When the (31-41) twin boundary in A3 Re is calculated with RPBE (remark: the same calculation in r2SCAN missed its lab check), the grain boundary formation energy is 1.533 J/m². When the Σ65 (740)[001] symmetric tilt grain boundary in fcc Al is calculated with r2SCAN (remark: this method missed its lab check), the GBE is 0.665 J/m² and the excess volume per area, ΔV/A is 0.47 angstrom. When the (11-23)-twin boundary in WC-prototype MoP is calculated with PBEsol (remark: not checked against measurements), the grain boundary formation energy is 1.894 J/m². When the Σ5 (310)[001] symmetric tilt grain boundary in rock-salt MgO is calculated with PBEsol (remark: not checked against measurements), the grain boundary formation energy is 1.617 J/m².